We ran HISS on an As dopant on a Si site neighboring a Cl dopant on a C site in 4H-SiC (in the hh configuration (C on h, Si on h), M = 0 μB (q = +2) and 1 μB (q = +1), metastable structure at q = +2) (remark: depends on the cell's size; from an extrapolated curve; such barriers missed their lab check, and real ones can be far lower) and found that its classical h⁺ capture barrier (CCD curve crossing, q_initial = +1) is 1.60 eV.
When an Au dopant on a Ge site in argutite (GeO2) (net magnetization 0 μB (q = +1), 1 μB (q = 0), metastable geometry for q = 0) is calculated with DD-r2SCAN (remark: the carrier changes its orbital on the way; from an extrapolated curve; such barriers missed their lab check, and real ones can be far lower), the classical thermal barrier for electron capture from the 1D configuration-coordinate model, starting charge state +1 is 0.40 eV.
When a N dopant on an O site in anatase TiO2 (net magnetization 1 μB (q = +4), 2 μB (q = +3), metastable geometry for q = +4) is calculated with HSE06 (remark: it has rearranged away from the named sites; one charge is never the lowest (negative U); the carrier changes its orbital on the way; one vibration describes it poorly; from an extrapolated curve; such barriers missed their lab check, and real ones can be far lower), the classical thermal barrier for electron capture from the 1D configuration-coordinate model, starting charge state +4 is 0.88 eV and the electron capture barrier from Marcus theory (initial charge state +4) is 0.26 eV.
We ran HISS on a H interstitial defect neighboring the O self-interstitial in bixbyite In2O3 (net magnetization 1 μB (q = +2), 0 μB (q = +1), metastable geometry for q = +2) (remark: the pair isn't bound at some charges; the host also self-traps holes; such barriers missed their lab check, and real ones can be far lower) and found that its classical h⁺ capture barrier (CCD curve crossing, q_initial = +1) is 0.14 eV.
When a C dopant on an O site in monoclinic ZrO2 (space group No. 14) (O site with 4 Zr ligands, mean bond length 2.21 Å, net spin moment 1 μB when the charge is -1 and 0 μB when it is -2) is calculated with r2SCAN (remark: one charge is never the lowest (negative U); such barriers missed their lab check, and real ones can be far lower), the classical thermal barrier for electron capture from the 1D configuration-coordinate model, starting charge state -1 is 0.42 eV and the electron capture barrier from Marcus theory (initial charge state -1) is 0.41 eV.
When a C dopant on an O site in ferroelectric orthorhombic HfO2 (at the O site with 4 Hf neighbors (average distance 2.18 Å), spin moment 0 μB in the +4 charge state and 1 μB in the +3 charge state, with the +4 charge state in a metastable structure) is calculated with HISS (remark: it has rearranged away from the named sites; from an extrapolated curve; such barriers missed their lab check, and real ones can be far lower), the classical thermal barrier for electron capture from the 1D configuration-coordinate model, starting charge state +4 is 1.26 eV.
We ran HSE06 on a P dopant on an O site in beta-Ga2O3 (space group No. 12) (O site with 4 Ga ligands, mean bond length 2.01 Å, net spin moment 0 μB when the charge is +5 and 1 μB when it is +4) (remark: it has rearranged away from the named sites; the same atoms are lower as another defect; one charge is never the lowest (negative U); an unsure charge correction; the host also self-traps holes; such barriers missed their lab check, and real ones can be far lower) and found that its classical h⁺ capture barrier (CCD curve crossing, q_initial = +4) is 0.07 eV.
We ran r2SCAN on a B dopant on a Si site neighboring a C dopant on a Si site in β-Si3N4 (space group No. 176) (net magnetization 2 μB (q = +1), 1 μB (q = 0), metastable geometry for q = +1) (remark: one charge would lose its carrier to a band; from an extrapolated curve; such barriers missed their lab check, and real ones can be far lower) and found that its classical h⁺ capture barrier (CCD curve crossing, q_initial = 0) is 0.22 eV and its Marcus barrier height for hole trapping at the defect with charge 0 is 0.24 eV.